Compound & Space group & Functional & Remark & Formation energy from the elements [eV per atom] \\
\hline
Sc$_4$PS$_4$ & No. 87 & HSE06 & - & -2.0 \\
Pt2Mo-type MoNi$_2$ & - & PBEsol & - & -0.1 \\
ordered Si$_{0.5}$Ge$_{0.25}$Sn$_{0.25}$ & No. 25 & LDA & - & 0.1 \\
Sb3S2 & I4/mmm & RPA@r2SCAN & - & 0.1 \\
Ti$_2$Ir & No. 140 & r2SCAN & - & -0.6 \\
Ba$_2$Cu$_3$Ga & No. 25 & LDA & doubtful: it includes the strain energy of another functional's geometry & -0.1 \\
NiSiP2 & P-4m2 & r2SCAN & - & -0.3 \\
La$_2$IrAg & No. 160 & PET-OMat-S (machine-learned potential) & - & -0.5 \\